AM05 predicts that LiSc2BiO6 (R3) (remark: doubtful: it includes the strain energy of another functional's geometry) has an enthalpy of formation of -2.30 eV/atom. DFT (r2SCAN) gives tetragonal RhWMoTi3 (I4/mmm, no. 139) an enthalpy of formation of -0.32 eV/atom.